Relaxed structures from a DFT study of these cases:
- C on N's site with added H near the interface of Al2O3 on GaN(0001)
- C on N's site near the interface of Al2O3 on GaN(0001)

They can include metastable forms and reference structures, such as a clean host or a free molecule. Learned potentials proposed many of the starting structures, and made any amorphous part.

A periodic cell (Al52CGa75H5N74O79, charge +1, net moment 1 μB), relaxed in HSE06:
286
Lattice="11.4785 0 0 -0.4415 11.47 0 -0.3313 -0.3754 23.6772" pbc="T T T"
N 7.881 5.489 0.045
N 0.808 10.074 0.046
N 8.759 2.447 0.113
N 2.546 3.989 0.068
N 10.968 4.777 0.123
N 4.774 6.26 0.145
N 6.558 0.164 0.231
N 0.342 1.673 0.182
N 6.982 8.549 0.152
N 3.924 9.359 0.177
N 1.702 7.05 0.258
N 10.064 7.823 0.303
N 9.169 10.88 0.283
Ga 5.176 1.471 0.658
Ga 2.17 2.165 0.654
Ga 7.376 3.728 0.662
Ga 4.347 4.461 0.701
Ga 2.562 10.613 0.732
Ga 8.317 0.723 0.847
Ga 10.491 3.001 0.765
Ga 1.241 5.226 0.776
Ga 9.594 5.995 0.803
Ga 6.576 6.745 0.756
Ga 3.51 7.566 0.785
Ga 0.361 8.345 0.835
Ga 5.687 9.821 0.816
Ga 10.978 11.325 0.795
Ga 8.702 9.077 0.884
N 2.123 2.152 2.628
N 5.199 1.432 2.657
N 10.522 2.97 2.725
N 7.423 3.72 2.669
N 4.361 4.481 2.664
N 1.264 5.224 2.741
N 6.555 6.783 2.723
N 3.478 7.555 2.727
N 2.554 10.604 2.705
N 10.966 11.362 2.743
N 8.304 0.686 2.777
N 9.637 6.007 2.764
N 0.382 8.307 2.789
N 8.744 9.083 2.812
N 5.667 9.849 2.756
Ga 2.615 3.909 3.211
Ga 3.449 0.914 3.328
Ga 0.364 1.688 3.347
Ga 5.673 3.2 3.312
Ga 7.855 5.49 3.346
Ga 4.793 6.261 3.325
Ga 1.738 7.015 3.346
Ga 6.523 0.179 3.359
Ga 8.745 2.476 3.367
Ga 10.965 4.742 3.386
Ga 10.075 7.796 3.4
Ga 6.973 8.564 3.396
Ga 3.889 9.352 3.352
Ga 0.809 10.105 3.406
Ga 9.19 10.878 3.398
N 2.716 3.869 5.189
H 2.251 4.773 5.22
N 6.518 0.18 5.311
N 3.422 0.94 5.296
N 0.344 1.714 5.314
N 8.742 2.457 5.328
N 5.686 3.202 5.28
N 7.814 5.512 5.305
N 4.762 6.284 5.291
N 6.963 8.59 5.344
N 3.873 9.369 5.312
N 10.856 4.733 5.359
C 1.609 7.02 5.376
N 10.046 7.815 5.358
N 0.773 10.145 5.351
N 9.183 10.887 5.35
Ga 5.189 1.44 5.944
Ga 4.416 4.486 5.925
Ga 3.489 7.595 5.937
Ga 11.378 -0.062 6.001
Ga 8.281 0.677 5.966
Ga 2.091 2.176 5.977
Ga 10.486 2.941 6.004
Ga 7.424 3.723 5.957
Ga 9.523 6.049 5.979
Ga 6.526 6.808 5.95
Ga 0.318 8.393 6.034
Ga 8.732 9.108 5.985
Ga 5.641 9.879 5.957
Ga 2.541 10.635 5.975
Ga 0.83 5.505 6.244
N 8.275 0.669 7.919
N 5.16 1.455 7.89
N 2.078 2.215 7.927
N 7.4 3.743 7.906
N 4.294 4.513 7.857
N 9.584 6.027 7.931
N 6.517 6.819 7.893
N 3.392 7.572 7.887
N 8.744 9.097 7.933
N 5.612 9.882 7.902
N 2.514 10.638 7.923
N -0.092 -0.079 7.956
N 10.496 2.954 7.961
N 0.314 8.339 7.985
N 1.151 5.267 8.075
Ga 5.622 3.232 8.512
Ga 4.75 6.297 8.493
Ga 6.958 8.623 8.525
Ga 3.845 9.38 8.542
Ga 6.494 0.204 8.56
Ga 3.41 0.94 8.586
Ga 8.712 2.445 8.558
Ga 2.559 3.978 8.553
Ga 7.812 5.532 8.575
Ga 1.651 7.099 8.634
Ga 10.035 7.8 8.617
Ga 0.77 10.109 8.64
Ga 9.178 10.885 8.593
Ga 0.331 1.678 8.65
Ga 10.822 4.73 8.671
N 5.614 3.262 10.431
N 4.761 6.326 10.41
N 6.467 0.254 10.502
N 3.382 0.935 10.536
N 8.723 2.458 10.489
N 2.583 3.986 10.505
N 7.793 5.54 10.53
N 6.971 8.674 10.452
N 3.834 9.379 10.476
N 9.203 10.891 10.537
N 0.33 1.643 10.638
N 10.843 4.745 10.609
N 1.682 7.041 10.589
N 10.049 7.756 10.562
N 0.787 10.028 10.595
Ga 1.205 5.221 11.026
Ga 7.375 3.723 11.063
Ga 4.362 4.561 11.083
Ga 6.493 6.88 11.082
Ga 3.479 7.597 11.104
Ga 8.754 9.117 11.113
Ga 5.614 9.929 11.07
Ga 8.259 0.674 11.182
Ga 5.13 1.527 11.172
Ga 2.109 2.22 11.214
Ga 10.453 2.921 11.182
Ga 2.525 10.622 11.218
Ga 9.506 6.031 11.309
Ga 0.317 8.249 11.282
Ga -0.526 11.275 11.318
H 8.287 0.627 12.72
O 6.582 7.403 12.839
O 4.779 1.947 12.941
O 7.306 3.373 12.879
O 4.76 4.781 12.922
O 1.095 5.033 12.851
O 3.886 7.514 12.893
O 9.071 8.966 12.935
O 5.313 10.004 12.88
O 1.833 2.464 13.047
O 10.386 3.001 13.103
O -0.253 10.709 13.107
O 2.548 10.836 13.095
O 9.018 6.139 13.154
O 0.218 7.85 13.176
Al 8.137 7.68 13.682
Al 5.596 3.306 13.755
Al 0.506 3.593 13.807
Al 5.294 8.396 13.818
Al 8.707 2.908 13.908
Al 4.035 6.079 13.924
Al 0.837 6.38 13.959
Al 4.15 10.905 13.955
Al 10.566 9.203 14.091
Al 1.127 11.13 14.321
Al 2.845 2.394 14.526
O 8.659 1.33 14.756
O -0.289 5.232 14.838
O 2.436 6.199 14.763
Al 9.335 5.744 14.934
O 6.968 8.629 14.862
O 5.539 0.478 15.011
O 4.126 3.584 15.005
O 4.252 9.429 14.983
O 5.088 6.872 15.063
O 9.64 7.63 15.114
O 3.058 0.736 15.212
O 0.429 0.777 15.196
O 6.665 2.977 15.224
O 8.969 4.029 15.193
O 0.707 9.614 15.239
O 9.448 10.254 15.228
Al 10.152 0.51 15.379
O 1.364 3.138 15.36
Al 7.03 1.17 15.593
O 7.528 5.95 15.676
Al 7.969 9.643 15.947
Al 6.504 7.329 16.133
Al 7.462 4.226 16.299
Al 4.51 0.841 16.503
Al 2.433 6.494 16.511
Al 0.634 1.984 16.647
Al -0.15 5.081 16.641
O 7.26 11.096 16.557
Al 4.345 3.954 16.735
Al 4.077 9.16 16.671
O 10.334 1.471 16.838
O 2.599 8.216 16.85
O 0.751 6.525 16.876
Al 0.975 9.07 16.891
O 9.737 5.828 16.968
Al 9.614 7.612 17.036
O 7.969 8.282 17.092
O 6.155 1.437 17.206
O 3.817 2.36 17.289
O 5.921 4.514 17.376
O 3.231 5.212 17.421
O 5.33 8.054 17.359
O 10.766 8.898 17.445
O 0.027 3.576 17.517
O 3.986 10.755 17.466
O 8.509 3.823 17.78
Al 9.549 2.455 18.036
Al 7.149 0.361 18.076
O 1.513 1.404 18.139
O 1.554 9.844 18.474
Al 9.069 5.357 18.705
O 8.5 1.174 18.758
Al 3.299 2.314 18.975
O 9.702 7.212 19.01
Al 5.078 7.678 19.074
Al 10.286 9.312 19.123
Al 1.54 -0.029 19.207
Al 5.899 4.633 19.203
O 5.916 10.787 19.251
O -0.622 11.026 19.314
Al 0.316 3.465 19.383
O 2.145 3.674 19.375
Al 2.932 5.321 19.375
O 4.655 6.01 19.434
O 3.75 8.81 19.433
O 8.697 10.119 19.382
Al 4.1 10.648 19.359
O 10.559 2.202 19.501
O 10.71 4.955 19.466
O 1.673 6.641 19.456
O 3.397 0.595 19.604
Al 9.869 0.501 19.684
O 4.816 3.266 19.674
O 7.542 5.202 19.711
Al 1.945 8.444 19.651
Al -0.194 6.664 19.823
O 6.507 8.095 19.944
Al 7.123 9.686 19.871
O 0.117 8.5 20.089
O 1.59 -0.294 21.14
O 6.751 2.084 21.342
O 0.543 3.613 21.315
O 3.053 5.137 21.303
O 3.991 10.617 21.318
O 9.336 0.626 21.419
O 3.418 2.275 21.55
Al 5.256 2.93 21.543
O 5.821 4.762 21.531
O 2.047 8.641 21.473
O 8.972 3.852 21.59
Al 7.615 5.123 21.646
O 10.795 6.314 21.567
O 7.251 9.754 21.641
Al 3.177 0.445 21.661
O 8.034 6.913 21.735
O 4.845 7.641 21.742
Al 2.248 3.635 21.84
O 10.041 9.254 21.758
Al 0.487 9.582 21.766
Al 8.36 2.128 21.9
Al 10.617 4.514 21.907
Al 6.646 8.065 21.887
Al 4.497 5.893 21.955
Al 3.676 9 21.994
Al 9.64 7.519 22.15
Al 8.777 10.47 22.137
H -0.035 1.273 22.841
H 6.266 -0.243 22.889
H 1.355 6.706 22.917
N 3.113 0.493 23.639
N 5.286 2.847 23.638

A periodic cell (Al52CGa75H5N74O79), relaxed in HSE06:
286
Lattice="11.4785 0 0 -0.4415 11.47 0 -0.3313 -0.3754 23.6772" pbc="T T T"
N 7.873 5.5 0.041
N 0.799 10.098 0.027
N 8.749 2.461 0.115
N 2.536 4.003 0.066
N 10.96 4.788 0.117
N 6.97 8.558 0.15
N 6.548 0.179 0.233
N 0.343 1.692 0.195
N 4.764 6.263 0.152
N 1.695 7.067 0.24
N 3.916 9.379 0.169
N 10.05 7.835 0.284
N 9.162 10.892 0.28
Ga 5.167 1.488 0.672
Ga 2.165 2.198 0.7
Ga 7.364 3.742 0.674
Ga 4.318 4.472 0.743
Ga 2.551 10.632 0.734
Ga 10.483 3.014 0.772
Ga 1.234 5.24 0.781
Ga 9.589 6.008 0.803
Ga 6.567 6.752 0.766
Ga 3.505 7.582 0.776
Ga 0.347 8.367 0.814
Ga 5.677 9.835 0.82
Ga 10.972 11.342 0.798
Ga 8.308 0.735 0.852
Ga 8.693 9.087 0.882
N 5.191 1.448 2.663
N 2.118 2.204 2.671
N 10.51 2.98 2.723
N 7.404 3.736 2.675
N 4.313 4.493 2.707
N 1.245 5.263 2.716
N 6.547 6.789 2.727
N 3.493 7.58 2.704
N 0.37 8.341 2.743
N 2.545 10.626 2.701
N 10.958 11.379 2.74
N 8.295 0.698 2.778
N 9.631 6.023 2.758
N 8.732 9.096 2.805
N 5.66 9.864 2.757
Ga 3.437 0.938 3.339
Ga 5.647 3.221 3.33
Ga 4.78 6.273 3.346
Ga 1.744 7.062 3.294
Ga 6.514 0.192 3.365
Ga 0.359 1.702 3.36
Ga 8.733 2.491 3.371
Ga 2.554 3.978 3.36
Ga 10.962 4.753 3.39
Ga 7.857 5.504 3.361
Ga 10.075 7.817 3.392
Ga 6.963 8.572 3.4
Ga 3.881 9.368 3.358
Ga 0.8 10.116 3.402
Ga 9.184 10.89 3.4
H 0.588 6.758 4.9
N 6.511 0.178 5.315
N 3.43 0.925 5.3
N 0.342 1.702 5.319
N 8.733 2.467 5.327
N 5.647 3.224 5.292
N 2.554 3.938 5.322
N 7.852 5.522 5.315
N 4.747 6.288 5.302
C 1.568 7.01 5.321
N 6.954 8.588 5.343
N 3.854 9.348 5.312
N 0.771 10.151 5.348
N 9.176 10.885 5.348
N 10.944 4.737 5.353
N 10.056 7.828 5.352
Ga 5.185 1.448 5.946
Ga 4.314 4.492 5.924
Ga 6.522 6.795 5.946
Ga 3.405 7.559 5.925
Ga 11.374 -0.061 5.999
Ga 8.278 0.681 5.962
Ga 2.107 2.174 5.979
Ga 10.497 2.962 5.982
Ga 7.407 3.741 5.951
Ga 9.616 6.03 5.974
Ga 8.728 9.096 5.974
Ga 5.621 9.865 5.954
Ga 2.541 10.628 5.973
Ga 1.253 5.176 6.057
Ga 0.324 8.41 6.06
N 8.282 0.667 7.915
N 5.168 1.45 7.894
N 2.091 2.189 7.942
N 10.508 2.948 7.945
N 7.408 3.74 7.901
N 4.304 4.506 7.87
N 9.602 6.022 7.925
N 6.528 6.811 7.891
N 3.404 7.565 7.881
N 8.75 9.092 7.926
N 5.616 9.877 7.901
N 2.523 10.625 7.924
N -0.086 -0.091 7.957
N 1.209 5.23 8.012
N 0.325 8.332 7.993
Ga 8.727 2.449 8.541
Ga 5.63 3.233 8.502
Ga 4.753 6.297 8.482
Ga 6.964 8.615 8.512
Ga 3.848 9.354 8.533
Ga 6.501 0.198 8.551
Ga 3.419 0.925 8.587
Ga 0.34 1.671 8.637
Ga 2.574 3.959 8.567
Ga 10.887 4.74 8.597
Ga 7.833 5.528 8.556
Ga 1.659 7.049 8.574
Ga 10.044 7.79 8.601
Ga 0.782 10.1 8.639
Ga 9.183 10.879 8.581
N 5.626 3.256 10.428
N 4.772 6.319 10.407
N 6.98 8.668 10.444
N 6.478 0.246 10.498
N 3.393 0.924 10.543
N 8.732 2.455 10.477
N 2.598 3.97 10.522
N 7.805 5.534 10.519
N 3.842 9.371 10.475
N 9.21 10.886 10.529
N 0.339 1.637 10.635
N 10.863 4.743 10.568
N 1.688 7.027 10.562
N 10.057 7.753 10.552
N 0.797 10.024 10.596
Ga 7.385 3.719 11.05
Ga 1.216 5.213 11.006
Ga 4.374 4.556 11.075
Ga 6.503 6.872 11.066
Ga 3.481 7.583 11.084
Ga 8.762 9.111 11.096
Ga 5.621 9.921 11.055
Ga 8.27 0.672 11.168
Ga 5.143 1.522 11.164
Ga 2.118 2.21 11.215
Ga 10.464 2.927 11.15
Ga 2.536 10.613 11.215
Ga 9.522 6.02 11.279
Ga 0.331 8.236 11.255
Ga -0.519 11.273 11.306
H 8.301 0.631 12.707
O 1.09 5.031 12.839
O 6.585 7.394 12.829
O 4.801 1.936 12.936
O 7.311 3.375 12.873
O 4.76 4.776 12.922
O 3.883 7.507 12.883
O 9.073 8.967 12.925
O 5.325 9.994 12.872
O 1.832 2.458 13.054
O 10.386 3.005 13.086
O 9.027 6.139 13.139
O -0.251 10.713 13.101
O 2.556 10.842 13.101
O 0.223 7.855 13.166
Al 5.597 3.304 13.744
Al 8.14 7.677 13.663
Al 0.501 3.592 13.792
Al 5.296 8.383 13.802
Al 8.714 2.907 13.889
Al 4.028 6.075 13.916
Al 0.833 6.379 13.94
Al 4.166 10.89 13.939
Al 10.569 9.207 14.07
Al 1.127 11.142 14.313
Al 2.827 2.405 14.542
O 8.649 1.333 14.748
O -0.295 5.239 14.828
O 2.427 6.202 14.758
Al 9.333 5.743 14.918
O 6.968 8.623 14.851
O 5.524 0.472 15.01
O 4.116 3.585 15.005
O 4.255 9.419 14.973
O 5.084 6.865 15.055
O 9.641 7.629 15.106
O 0.413 0.788 15.177
O 3.033 0.754 15.232
O 6.652 2.979 15.223
O 8.968 4.025 15.182
O 0.708 9.63 15.238
O 9.444 10.251 15.216
Al 10.14 0.507 15.366
O 1.343 3.152 15.363
Al 7.017 1.172 15.584
O 7.524 5.946 15.665
Al 7.965 9.639 15.935
Al 6.501 7.326 16.121
Al 7.461 4.224 16.291
Al 4.495 0.842 16.499
Al 2.42 6.49 16.508
O 7.255 11.094 16.546
Al 0.618 1.974 16.637
Al -0.163 5.064 16.629
Al 4.346 3.957 16.732
Al 4.068 9.156 16.66
O 10.321 1.448 16.836
O 2.583 8.216 16.843
O 0.748 6.49 16.899
Al 0.974 9.099 16.89
O 9.729 5.827 16.96
Al 9.615 7.611 17.023
O 7.968 8.279 17.081
O 6.147 1.433 17.199
O 3.817 2.367 17.295
O 5.324 8.053 17.349
O 5.922 4.517 17.374
O 3.235 5.217 17.415
O 10.767 8.899 17.439
O -0.016 3.557 17.511
O 3.976 10.752 17.457
O 8.506 3.822 17.773
Al 9.561 2.461 18.026
Al 7.15 0.363 18.067
O 1.493 1.397 18.122
O 1.551 9.857 18.472
Al 9.064 5.358 18.696
O 8.495 1.183 18.75
Al 3.314 2.329 18.987
O 9.698 7.218 19
Al 5.071 7.684 19.066
Al 10.273 9.309 19.119
Al 1.53 -0.017 19.204
Al 5.897 4.642 19.202
O 5.907 10.796 19.243
O -0.632 11.024 19.317
Al 0.311 3.467 19.381
O 2.138 3.679 19.354
O 10.709 4.96 19.45
Al 2.93 5.325 19.372
O 4.651 6.016 19.424
O 3.744 8.818 19.424
O 8.683 10.123 19.363
Al 4.089 10.657 19.352
O 10.557 2.201 19.503
O 1.675 6.647 19.459
O 3.391 0.606 19.592
Al 1.939 8.451 19.648
Al 9.858 0.505 19.68
O 4.815 3.278 19.677
O 7.54 5.207 19.706
Al -0.197 6.667 19.811
O 6.494 8.105 19.94
Al 7.112 9.695 19.869
O 0.112 8.503 20.079
O 1.584 -0.275 21.133
O 0.54 3.627 21.307
O 3.052 5.137 21.296
O 3.979 10.631 21.312
O 9.319 0.632 21.412
O 6.738 2.096 21.352
O 3.411 2.286 21.54
O 5.815 4.774 21.527
O 2.039 8.66 21.464
Al 5.248 2.946 21.561
O 8.966 3.859 21.584
O 10.781 6.319 21.552
O 7.243 9.761 21.637
Al 3.166 0.459 21.673
Al 7.61 5.132 21.651
O 8.02 6.923 21.725
O 4.831 7.647 21.74
O 10.029 9.264 21.739
Al 0.478 9.6 21.76
Al 8.35 2.137 21.906
Al 2.241 3.644 21.854
Al 10.61 4.521 21.91
Al 6.634 8.072 21.889
Al 4.488 5.897 21.968
Al 3.667 9.013 21.992
Al 9.629 7.527 22.137
Al 8.767 10.479 22.139
H 6.254 -0.224 22.891
H -0.012 1.297 22.854
H 1.353 6.717 22.899
N 3.099 0.517 23.648
N 5.268 2.869 23.652

A periodic cell (Al52CGa75H5N74O79, charge +2), relaxed in HSE06:
286
Lattice="11.4785 0 0 -0.4415 11.47 0 -0.3313 -0.3754 23.6772" pbc="T T T"
N 0.809 10.071 0.049
N 8.753 2.443 0.113
N 2.544 3.983 0.054
N 10.959 4.771 0.112
N 7.874 5.486 0.051
N 4.769 6.256 0.145
N 6.555 0.159 0.233
N 0.339 1.668 0.179
N 1.699 7.044 0.248
N 6.98 8.544 0.158
N 3.922 9.354 0.175
N 10.06 7.818 0.308
N 9.167 10.876 0.286
Ga 2.167 2.162 0.642
Ga 5.173 1.468 0.651
Ga 7.37 3.723 0.655
Ga 4.34 4.456 0.69
Ga 2.562 10.61 0.726
Ga 8.313 0.719 0.842
Ga 10.487 2.996 0.753
Ga 1.235 5.216 0.753
Ga 9.59 5.988 0.793
Ga 6.569 6.74 0.752
Ga 3.504 7.561 0.776
Ga 0.363 8.338 0.821
Ga 5.683 9.817 0.811
Ga 10.977 11.32 0.788
Ga 8.7 9.075 0.88
N 2.12 2.146 2.624
N 5.197 1.428 2.658
N 10.516 2.961 2.72
N 7.418 3.716 2.67
N 4.353 4.478 2.662
N 1.252 5.21 2.713
N 6.544 6.78 2.727
N 3.461 7.551 2.721
N 2.555 10.601 2.708
N 10.966 11.356 2.743
N 8.302 0.68 2.778
N 9.63 6.002 2.763
N 0.375 8.309 2.781
N 8.743 9.078 2.817
N 5.664 9.844 2.759
Ga 2.604 3.905 3.195
Ga 3.449 0.914 3.323
Ga 0.364 1.685 3.339
Ga 5.667 3.197 3.304
Ga 7.848 5.484 3.338
Ga 4.777 6.257 3.316
Ga 1.722 6.986 3.347
Ga 3.886 9.342 3.349
Ga 6.521 0.176 3.354
Ga 8.742 2.472 3.361
Ga 10.962 4.733 3.371
Ga 10.077 7.786 3.386
Ga 6.97 8.558 3.39
Ga 0.813 10.1 3.398
Ga 9.191 10.876 3.393
N 2.698 3.888 5.186
H 2.261 4.809 5.193
N 6.521 0.184 5.31
N 3.421 0.954 5.294
N 0.343 1.712 5.31
N 8.739 2.458 5.324
N 5.677 3.21 5.276
N 7.798 5.517 5.302
N 4.726 6.294 5.29
C 1.62 7.016 5.339
N 6.972 8.589 5.343
N 3.88 9.379 5.316
N 0.785 10.141 5.349
N 9.191 10.884 5.349
N 10.844 4.73 5.351
N 10.076 7.804 5.353
Ga 5.188 1.448 5.944
Ga 4.403 4.487 5.927
Ga 11.381 -0.056 6.006
Ga 8.281 0.681 5.967
Ga 2.085 2.187 5.978
Ga 10.481 2.94 6.003
Ga 7.416 3.723 5.956
Ga 9.516 6.04 5.979
Ga 6.514 6.816 5.954
Ga 3.461 7.63 5.967
Ga 8.74 9.115 5.992
Ga 5.649 9.89 5.962
Ga 2.551 10.655 5.98
Ga 0.332 8.414 6.058
Ga 0.825 5.502 6.227
N 8.28 0.667 7.917
N 5.163 1.456 7.888
N 2.079 2.219 7.924
N 7.401 3.744 7.902
N 4.294 4.516 7.855
N 9.584 6.028 7.927
N 6.515 6.821 7.889
N 3.4 7.585 7.904
N 8.75 9.096 7.93
N 5.617 9.885 7.901
N 2.519 10.643 7.925
N -0.086 -0.079 7.956
N 10.498 2.955 7.957
N 0.32 8.343 7.986
N 1.155 5.272 8.062
Ga 5.624 3.233 8.515
Ga 4.753 6.293 8.503
Ga 6.96 8.622 8.533
Ga 6.497 0.209 8.565
Ga 3.413 0.947 8.591
Ga 8.716 2.447 8.561
Ga 2.56 3.981 8.556
Ga 7.813 5.529 8.58
Ga 1.658 7.093 8.646
Ga 10.038 7.794 8.626
Ga 3.85 9.387 8.558
Ga 9.184 10.887 8.601
Ga 0.334 1.681 8.656
Ga 10.827 4.73 8.67
Ga 0.778 10.114 8.654
N 5.615 3.264 10.429
N 4.764 6.327 10.412
N 6.47 0.257 10.502
N 3.383 0.937 10.536
N 8.726 2.458 10.488
N 2.584 3.989 10.503
N 7.794 5.541 10.529
N 6.974 8.676 10.453
N 3.837 9.384 10.483
N 9.208 10.891 10.539
N 0.332 1.644 10.637
N 10.845 4.747 10.605
N 1.684 7.042 10.591
N 10.053 7.756 10.562
N 0.791 10.029 10.599
Ga 1.206 5.222 11.034
Ga 7.375 3.724 11.067
Ga 4.362 4.561 11.09
Ga 6.496 6.882 11.092
Ga 3.483 7.601 11.113
Ga 8.757 9.119 11.123
Ga 5.619 9.935 11.081
Ga 8.262 0.677 11.186
Ga 5.132 1.53 11.176
Ga 2.111 2.222 11.219
Ga 10.454 2.923 11.189
Ga 2.527 10.626 11.229
Ga 9.508 6.031 11.318
Ga 0.32 8.25 11.295
Ga -0.523 11.278 11.33
H 8.291 0.614 12.723
O 6.589 7.41 12.842
O 4.777 1.95 12.939
O 7.308 3.367 12.877
O 4.769 4.784 12.92
O 1.095 5.036 12.853
O 3.894 7.517 12.895
O 9.076 8.966 12.938
O 5.313 10.012 12.884
O 1.834 2.466 13.044
O 10.387 3.003 13.103
O -0.25 10.711 13.112
O 2.547 10.832 13.097
O 9.022 6.139 13.155
O 0.221 7.848 13.177
Al 8.143 7.681 13.693
Al 5.599 3.304 13.76
Al 0.508 3.597 13.813
Al 5.3 8.404 13.827
Al 8.706 2.909 13.915
Al 4.046 6.081 13.925
Al 0.843 6.382 13.968
Al 4.146 10.913 13.966
Al 10.57 9.204 14.104
Al 1.13 11.123 14.335
Al 2.849 2.389 14.523
O 8.664 1.327 14.752
O -0.282 5.228 14.841
O 2.447 6.195 14.759
Al 9.342 5.744 14.939
O 6.971 8.634 14.865
O 5.546 0.485 15.011
O 4.131 3.581 15.002
O 4.257 9.436 14.986
O 5.093 6.877 15.066
O 9.638 7.631 15.114
O 3.07 0.726 15.202
O 0.438 0.77 15.215
O 6.674 2.978 15.221
O 8.971 4.032 15.195
O 0.704 9.598 15.239
O 9.451 10.258 15.233
Al 10.159 0.515 15.388
O 1.372 3.133 15.355
Al 7.037 1.172 15.596
O 7.534 5.956 15.678
Al 7.971 9.648 15.952
Al 6.508 7.334 16.139
Al 7.461 4.23 16.297
Al 4.518 0.843 16.505
Al 2.448 6.502 16.504
Al -0.133 5.104 16.645
O 7.263 11.1 16.561
Al 0.64 2 16.654
Al 4.339 3.954 16.732
Al 4.086 9.167 16.675
O 10.334 1.506 16.831
O 0.753 6.575 16.836
O 2.617 8.217 16.852
Al 0.971 9.03 16.888
O 9.747 5.83 16.972
Al 9.608 7.612 17.042
O 7.968 8.286 17.096
O 6.159 1.444 17.207
O 3.814 2.358 17.283
O 5.916 4.518 17.368
O 3.218 5.208 17.42
O 5.335 8.057 17.363
O 10.758 8.898 17.446
O 0.07 3.607 17.521
O 3.993 10.76 17.471
O 8.505 3.829 17.781
Al 9.526 2.451 18.042
Al 7.142 0.36 18.079
O 1.518 1.413 18.148
O 1.548 9.832 18.469
Al 9.067 5.358 18.71
O 8.495 1.166 18.764
Al 3.288 2.307 18.968
O 9.697 7.205 19.014
Al 5.079 7.677 19.075
Al 10.289 9.32 19.12
Al 1.543 -0.035 19.199
Al 5.894 4.63 19.193
O 5.917 10.784 19.255
O -0.621 11.032 19.307
Al 0.317 3.464 19.381
O 2.15 3.671 19.396
Al 2.927 5.322 19.375
O 4.651 6.009 19.433
O 1.661 6.639 19.445
O 3.75 8.808 19.442
O 8.702 10.119 19.399
Al 4.103 10.646 19.362
O 10.553 2.206 19.493
O 10.701 4.95 19.486
O 3.395 0.588 19.605
Al 1.942 8.441 19.649
Al 9.871 0.502 19.688
O 4.815 3.262 19.669
O 7.534 5.201 19.71
Al -0.202 6.665 19.83
O 6.507 8.093 19.949
Al 7.124 9.684 19.875
O 0.111 8.502 20.093
O 1.589 -0.302 21.14
O 6.744 2.071 21.345
O 0.536 3.602 21.315
O 3.045 5.144 21.303
O 3.993 10.615 21.323
O 9.339 0.627 21.423
Al 5.252 2.924 21.529
O 5.816 4.754 21.536
O 2.044 8.631 21.474
O 3.423 2.269 21.551
O 8.96 3.847 21.589
Al 7.608 5.12 21.636
O 10.795 6.316 21.575
O 7.249 9.75 21.648
Al 3.176 0.441 21.653
O 8.03 6.908 21.742
O 4.846 7.637 21.748
Al 2.247 3.63 21.818
O 10.042 9.251 21.771
Al 0.486 9.576 21.76
Al 8.354 2.123 21.896
Al 10.608 4.51 21.886
Al 6.645 8.061 21.884
Al 4.494 5.889 21.951
Al 3.675 8.995 21.986
Al 9.637 7.517 22.15
Al 8.776 10.467 22.134
H -0.039 1.267 22.837
H 6.263 -0.249 22.891
H 1.357 6.703 22.906
N 3.111 0.489 23.639
N 5.283 2.842 23.642
